Simulation summary

formula & symmetry & case & functional & remark & relative energy taking the R3̄ atomic ordering with 40% unlike-species pairs as zero [meV/atom] \\
\hline
CaIn2GeO6 & R3 & R3 order with 80% unlike pairs & HSE06 & doubtful: it includes the strain energy of another functional's geometry & -17.56 \\